## fully H-covered Si(111) (one terminal H per top Si), O atom (in C5H3F6O2; bonded to H and C; donating an H bond to O) of reacted hexafluoroacetylacetone (enol) (turned into C5H3F6O2 (with H from the slab, on Si)), areal coverage of 0.87 per square nanometer
HSE06 ΔSCF on r2SCAN+rVV10 geometries results
remark: not checked against measurements; other products may be lower
core-level O 1s binding-energy shift (relative to O bonded to H and C in gaseous Hhfac): -2.24 eV

## Al2O3/Al0.25Ga0.75N(0001), O atom (bonded to 3 Al at 1.76 to 1.86 Å; 3.2 Å from the defect's centre; 5.2 Å into the amorphous Al2O3 from the interface at the Ga face (0001) of Al0.25Ga0.75N) at an O vacancy (charge +2; 3.9 Å into the amorphous Al2O3 from the interface at the N face (000-1) of Al0.25Ga0.75N) in a stack
PBEsol ΔSCF on HSE06 geometries results
remark: atoms' shifts narrowly missed their lab check; one small model of the interface; the glass has partly ordered; includes a wider rearrangement of the stack; atoms move off their sites
O 1s core-electron binding energy shift (ΔCEBE), zeroed at the interior average of the amorphous Al2O3 film without the defect: 1.07 eV
O 1s core-level shift in the initial-state approximation, relative to the average for atoms inside the amorphous Al2O3 in the absence of the defect: 0.90 eV
core-hole relaxation contribution to the O 1s chemical shift vs. the defect-free a-Al2O3 interior average: 0.17 eV

## bare Ir(111), O atom (bonded to H and C, and to Ir of the surface) of intact adsorbed EtOH, coverage 0.98 per nm²
r2SCAN ΔSCF on r2SCAN+rVV10 geometries results
remark: not checked against measurements
core-level O 1s binding-energy shift (relative to O bonded to H and C in gaseous EtOH, after adding the adsorbate-free surface's work function): -0.55 eV
initial-state part of the O 1s shift (relative to O bonded to H and C in gaseous EtOH, after adding the adsorbate-free surface's work function): 2.87 eV
final-state (screening) part of the O 1s shift (relative to O bonded to H and C in gaseous EtOH, after adding the adsorbate-free surface's work function): -3.42 eV

## amorphous InGaZnO4 with an amorphous Al2O3 overlayer, O atom (bonded to 1 Ga at 1.87 Å and 2 In at 2.07 to 2.15 Å; 1.3 Å into the amorphous InGaZnO4 from the interface) in a stack
PBEsol ΔSCF on HSE06 geometries results
remark: atoms' shifts narrowly missed their lab check; one small model of the interface
O 1s chemical shift from the average binding energy in the bulk-like region of the amorphous InGaZnO4: -0.13 eV
initial-state contribution to the O 1s core-level shift relative to the mean line inside the amorphous InGaZnO4: -0.37 eV
O 1s binding-energy shift due to final-state effects (reference: average line inside the amorphous InGaZnO4 film): 0.24 eV

## amorphous InGaZnO4, O atom (neighbours Zn at 1.94 Å (which has 4 O), Zn at 1.97 Å (4 O), In at 2.16 Å (4 O), In at 2.16 Å (5 O); 2.74 Å from the defect) at an O vacancy holding two H (charge 0; as two H on metals; the missing O was bonded to 1 In, 1 Ga and 1 Zn; nearest metals Ga at 1.9 Å, Zn at 2.3 Å, In at 2.5 Å, Ga at 2.8 Å and Ga at 3.1 Å)
LAK ΔSCF on r2SCAN geometries results
remark: not checked against measurements; a learned potential made the glass; includes a lasting rearrangement of the glass
O 1s BE shift vs. mean O BE of the defect-free film: -0.15 eV

## a-InGaO (In:Ga = 1:1), O atom (neighbours Ga at 1.83 Å (which has 4 O), Ga at 1.92 Å (4 O), In at 2.12 Å (5 O); 3.94 Å from the defect) at an O vacancy (charge +2; the missing O was bonded to 1 In and 2 Ga; nearest metals Ga at 1.7 Å, Ga at 1.8 Å, In at 2.1 Å, Ga at 3.0 Å and Ga at 3.2 Å)
HSE06 ΔSCF on r2SCAN geometries results
remark: not checked against measurements; a learned potential made the glass; without the cell's charged background, about 0.2 eV higher per unit of positive charge
O 1s BE shift vs. mean O BE of the defect-free film: 0.55 eV

## bare GaN(10-10), O atom (in Cl2MoO2; bonded to Mo, and to Ga of the surface) of reacted MoO2Cl2 (split into ClMoO2 (on Ga and N) and Cl (on Ga)), coverage 1.01 per nm²
r2SCAN ΔSCF on r2SCAN+rVV10 geometries results
remark: not checked against measurements; other products may be lower; less sure, as electrons probably drifted into a level that the hole pulls down
E_B(O 1s) − E_B(O 1s, O bonded to Mo in MoO2Cl2 gas): -2.23 eV
final-state contribution to the O 1s core-level shift relative to O bonded to Mo in gas-phase MoO2Cl2: -1.75 eV

## HfO2/SiO2/(110) Si heterostructure, O atom (bonded to 1 Si at 1.62 Å and 1 Hf at 1.95 Å with an angle of 143°; 2.0 Å into the amorphous SiO2 from the SiO2/HfO2 interface nearest the channel's upper face) in a stack
HSE06 ΔSCF results
remark: atoms' shifts narrowly missed their lab check; one small model of the interface
O 1s binding energy shift with respect to the average peak position within the amorphous SiO2 on the upper surface of the channel: -1.04 eV

## ZrO2/SiO2/(001) Si heterostructure, O atom (bonded to 4 Zr at 2.10 to 2.25 Å; 5.0 Å into the amorphous ZrO2 from the SiO2/ZrO2 interface nearest the channel's upper face) in a stack
PBEsol ΔSCF on HSE06 geometries results
remark: atoms' shifts narrowly missed their lab check; one small model of the interface; a final state kept from drawing electrons into an empty level; includes this model's interface dipole
O 1s binding energy shift with respect to the average peak position within the amorphous SiO2 on the upper surface of the channel: -1.25 eV
ΔE_init(O 1s) relative to the mean binding energy inside the a-SiO2 on the channel's upper face: 0.15 eV
final-state term of ΔBE(O 1s) vs. avg. BE inside a-SiO2 on the channel's top side: -1.40 eV

## α-quartz silica, complex formed by interstitial oxygen and substitutional hafnium on the silicon site, charge -2, atom: O with 1 Si at 1.70 Å and 1 Hf at 2.01 Å, part of the defect
PBEsol ΔSCF on r2SCAN geometries results
remark: such values missed their lab check
O 1s core-level shift (CLS) referenced to the ideal bulk crystal: -4.26 eV

## amorphous InGaZnO_x (In/Ga/Zn molar ratio 2/1/1), O atom (neighbours Ga at 1.80 Å (which has 4 O), In at 2.05 Å (6 O), In at 2.16 Å (6 O); 2.2 Å from the defect) at an O vacancy (charge +2; the missing O was bonded to 1 In and 2 Ga; nearest metals Ga at 2.3 Å, In at 2.5 Å, Ga at 2.6 Å, In at 3.1 Å and In at 3.6 Å)
HSE06 ΔSCF on r2SCAN geometries results
remark: not checked against measurements; a learned potential made the glass; without the cell's charged background, about 0.2 eV higher per unit of positive charge
O 1s BE shift vs. mean O BE of the defect-free film: -0.17 eV

## amorphous InGaZnO_x (In/Ga/Zn molar ratio 1/3/6), O atom (neighbours Ga at 1.85 Å (which has 4 O), Zn at 1.93 Å (4 O), Zn at 1.96 Å (4 O); 2.81 Å from the defect) at interstitial H (charge -1; as H on metal; nearest metals Ga at 1.6 Å, Ga at 2.3 Å, Zn at 2.6 Å, Zn at 3.1 Å and Zn at 3.3 Å)
HSE06 ΔSCF on r2SCAN geometries results
remark: not checked against measurements; a learned potential made the glass; usually not the lowest form at this charge; without the cell's charged background, about 0.2 eV higher per unit of positive charge
O 1s BE shift vs. mean O BE of the defect-free film: -0.14 eV

## alpha-alumina, complex formed by interstitial oxygen and substitutional silicon on the aluminum site, charge -1, atom: O with 4 Al at 1.86 to 1.97 Å and 3 O at 2.16 to 2.28 Å, part of the defect
HSE06 ΔSCF on r2SCAN geometries results
remark: such values missed their lab check
O 1s core-level shift (CLS) referenced to the ideal bulk crystal: -1.69 eV

## clean (100) surface of TiN, O atom (bonded to O, and to Ti of the surface; one of 2 alike) of intact adsorbed O2, areal coverage of 0.86 per square nanometer
RPBE ΔSCF on r2SCAN+rVV10 geometries results
remark: not checked against measurements
shift in O 1s core ionisation energy (binding energy plus adsorbate-free surface work function) relative to oxygen attached to 2 H in H2O gas: -6.19 eV

## monoclinic HfO2 [P21/c], Ca on Hf's site, charge -2, atom: O with 2 Hf at 1.96 to 2.04 Å and 1 Ca at 2.21 Å, 2.2 Å from the defect
HSE06 ΔSCF on r2SCAN geometries results
remark: such values missed their lab check
ΔE_B(O 1s) relative to the same site in the perfect lattice: -1.08 eV
ΔE_B(O 1s) relative to the perfect-crystal O site average: -1.34 eV

## SiO2-covered Si(001) (model #4), O atom (bonded to 2 Si at 1.63 to 1.64 Å with an angle of 138°; 3.4 Å from the defect's centre; 0.1 Å into the Si from the interface) at a Si dangling bond (backed by three Si, a centre of the Pb family) (charge -1; 1.1 Å into the Si from the interface) in a stack
r2SCAN ΔSCF on HSE06 geometries results
remark: atoms' shifts narrowly missed their lab check; one small model of the interface
defect-induced shift in the O 1s binding energy of the same atom: -0.76 eV

## amorphous ZrO2 on amorphous Al2O3, O atom (bonded to 3 Al at 1.77 to 1.84 Å; 2.6 Å from the defect's centre; 3.8 Å into the amorphous Al2O3 from the interface) at an O vacancy (charge +2; 5.2 Å into the amorphous Al2O3 from the interface) in a stack
PBEsol ΔSCF on HSE06 geometries results
remark: atoms' shifts narrowly missed their lab check; one small model of the interface; includes a wider rearrangement of the stack; includes this model's interface dipole
O 1s core-electron binding energy shift (ΔCEBE), zeroed at the interior average of the amorphous ZrO2 film without the defect: 1.27 eV
O 1s core-level shift in the initial-state approximation, relative to the average for atoms inside the amorphous ZrO2 in the absence of the defect: -0.01 eV
core-hole relaxation contribution to the O 1s chemical shift vs. the defect-free a-ZrO2 interior average: 1.28 eV

## amorphous InGaZnO_x (In/Ga/Zn molar ratio 1/4/1), O atom (neighbours Zn at 1.94 Å (which has 4 O), In at 2.04 Å (5 O), In at 2.11 Å (6 O); 2.64 Å from the defect) at interstitial H (charge -1; as H on metal; nearest metals Ga at 1.6 Å, Ga at 2.9 Å, Ga at 3.1 Å, In at 3.2 Å and In at 3.2 Å)
LAK ΔSCF on r2SCAN geometries results
remark: not checked against measurements; a learned potential made the glass; usually not the lowest form at this charge; includes a lasting rearrangement of the glass; without the cell's charged background, about 0.2 eV higher per unit of positive charge
O 1s BE shift vs. mean O BE of the defect-free film: -0.81 eV

## amorphous In-Ga-Zn oxide (In:Ga:Zn = 10:1:1), O atom (neighbours In at 2.11 Å (which has 6 O), In at 2.12 Å (4 O), In at 2.20 Å (5 O), In at 2.20 Å (6 O); 2.68 Å from the defect) at an O vacancy holding one H (charge +1; as H on metal; the missing O was bonded to 4 In; nearest metals In at 2.2 Å, In at 2.2 Å, In at 2.3 Å, In at 2.3 Å and In at 3.4 Å)
LAK ΔSCF on r2SCAN geometries results
remark: not checked against measurements; a learned potential made the glass; without the cell's charged background, about 0.2 eV higher per unit of positive charge
O 1s BE shift vs. mean O BE of the defect-free film: 0.21 eV

## amorphous Al2O3 between TiN(001) electrodes with 5.2 more O per nm², O atom (bonded to 2 Al at 1.80 to 1.82 Å and 1 Ti at 1.91 Å; 2.5 Å from the defect's centre; 1.8 Å into the amorphous Al2O3 from the electrode's outer plane) at an O vacancy (1.9 Å into the amorphous Al2O3 from the electrode's outer plane) in a stack
PBEsol ΔSCF on r2SCAN geometries results
remark: atoms' shifts narrowly missed their lab check; one small model of the interface; the stack has a lower, rebuilt form
defect-induced shift in the O 1s binding energy of the same atom: 0.47 eV
ΔE_B^initial(O 1s) vs. the same atom without the defect: 0.19 eV
final-state contribution to the O 1s core-level shift relative to the same atom without the defect: 0.28 eV

## amorphous SiO2 with an amorphous Al2O3 overlayer, O atom (bonded to 3 Al at 1.75 to 1.88 Å; 4.2 Å from the defect's centre; 5.3 Å into the amorphous Al2O3 from the interface) at interstitial H (charge +1; 5.1 Å into the amorphous Al2O3 from the interface) in a stack
PBEsol ΔSCF on HSE06 geometries results
remark: atoms' shifts narrowly missed their lab check; one small model of the interface; includes a wider rearrangement of the stack
defect-induced shift in the O 1s binding energy of the same atom: 0.38 eV
ΔE_B^initial(O 1s) vs. the same atom without the defect: 0.36 eV
final-state contribution to the O 1s core-level shift relative to the same atom without the defect: 0.02 eV

## a-InZnO (In:Zn = 1:3), O atom (neighbours Zn at 1.93 Å (which has 3 O), Zn at 2.00 Å (4 O), In at 2.09 Å (5 O), In at 2.13 Å (6 O); 2.77 Å from the defect) at an O vacancy holding one H (charge +1; as H on metal; the missing O was bonded to 2 In and 2 Zn; nearest metals Zn at 1.8 Å, Zn at 2.3 Å, In at 2.5 Å, In at 2.6 Å and Zn at 2.8 Å)
r2SCAN ΔSCF results
remark: not checked against measurements; a learned potential made the glass; without the cell's charged background, about 0.2 eV higher per unit of positive charge
O 1s BE shift vs. mean O BE of the defect-free film: -0.21 eV

## a-InGaO (In:Ga = 1:5), O atom (neighbours Ga at 1.90 Å (which has 4 O), Ga at 1.93 Å (4 O), Ga at 1.98 Å (4 O); 3.88 Å from the defect) at an O vacancy (charge +2; the missing O was bonded to 3 Ga; nearest metals Ga at 2.0 Å, Ga at 2.1 Å, Ga at 2.5 Å, In at 3.0 Å and Ga at 3.3 Å)
LAK ΔSCF on r2SCAN geometries results
remark: not checked against measurements; a learned potential made the glass; without the cell's charged background, about 0.2 eV higher per unit of positive charge
O 1s BE shift vs. mean O BE of the defect-free film: 0.69 eV

## β-gallium oxide [C2/m, monoclinic], interstitial gallium, charge +3, on the Ga site with 6 O at 1.94 to 2.08 Å, atom: O with 4 Ga at 1.87 to 2.18 Å, 1.9 Å from the defect
r2SCAN ΔSCF results
remark: such values missed their lab check
ΔE_B(O 1s) relative to the same site in the perfect lattice: 1.35 eV
ΔE_B(O 1s) relative to the perfect-crystal O site average: 1.45 eV
initial-state O 1s binding-energy shift with respect to the corresponding site in the pristine crystal: 1.45 eV
core-hole screening component of the oxygen 1s XPS chemical shift vs. the same crystallographic site in the defect-free crystal: -0.10 eV